ZnTi<sub>8</sub>Sb<sub>2</sub> in C2/m, no. 12, (100) surface, 13.5-Å-thick slab / DFT-r2SCAN / density of states within about 0.2 eV of the Fermi level 1.108 states/eV per atom